Computed values

tetragonal In2Cu [I4/mcm], under 20 GPa / DFT (LDA) (remark: doubtful: it includes the strain energy of another functional's geometry) / enthalpy difference with respect to the Fm-3m structure: -103.2 meV atom⁻¹
hexagonal Fe3Al [P63/mmc], under 12 GPa / MACE-MPA-0 (machine-learned potential) / enthalpy difference with respect to the Fm-3m structure: 24.07 meV atom⁻¹
rhombohedral Pb2ZrSnO6 [R3m], under 7.5 GPa / revPBE (remark: doubtful: it includes the strain energy of another functional's geometry) / enthalpy difference with respect to the Fm-3m structure: -9.32 meV atom⁻¹
Pb2ZrRuO6 [R3m], at 8 GPa / MACE-MPA-0 (machine-learned potential) / enthalpy difference with respect to the Fm-3m structure: 0.00 meV atom⁻¹